Calculated properties

Calculations on In_Ti in orthorhombic Ti3GeO8 in C222 with r²SCAN, against HSE06's band edges yield a defect's donor level, below the conduction-band bottom of 3.05 eV, a defect's deepest level, from the nearer band edge of 1.01 eV and a height of In's acceptor level above the valence-band top of 1.01 eV.

Calculations on In_Zr in orthorhombic zirconia in Pca2_1 with r²SCAN, against HSE06's band edges yield a defect's donor level, below the conduction-band bottom of 4.79 eV, a defect's acceptor level, above the valence-band top of 0.80 eV and a defect's deepest level, from the nearer band edge of 0.80 eV.

With r²SCAN, against HSE06's band edges, we obtain for Mn on Si's site in CdZnSi2P4 in I-4 a defect's donor level, below the conduction-band bottom of 1.64 eV, a defect's acceptor level, above the valence-band top of 0.83 eV, a defect's deepest level, from the nearer band edge of 0.83 eV, a peak of the defect's emission of 1.18 eV and a defect's classical barrier to capture of 2.71 eV.

With a hydrogen-like model (on r²SCAN+rVV10's band mass), we obtain for interstitial Cu in In4SbAs3 in P-43m (remark: a hydrogen-like estimate) a defect's donor level, below the conduction-band bottom of 0.00 eV and a defect's deepest level, from the nearer band edge of 0.00 eV.